Computed values

According to PBEsol ΔSCF on r2SCAN+rVV10 geometries, a surface Ta atom (bonded to H and 10 Ta, and to C and Al of the adsorbate; 0.1 Å above the adsorbate-free surface's top heavy atom) beside reacted AlMe3 (split into C2H5Al (on Ta), H (on Ta) and CH3 (on Ta)) on Ta(110) (clean surface) (coverage 0.81 per nm²) (remark: its lab check passed, but had no case like this; other products may be lower) has a Ta 4f7/2 BE (vs. EF, one-point calibration to experiment) of 22.21 eV and a Ta 4f7/2 core-level shift with respect to the substrate line of 0.65 eV.